DFT results

When orthorhombic lead zirconium oxide is calculated with r2SCAN, the theoretical density is 8.00 g/cc, the ΔE vs. competing phases is 34 meV/atom and the cohesive energy is 6.12 eV per atom. In experiments on PbZrO3 (Pbam), the density is 8.3 g/cm³.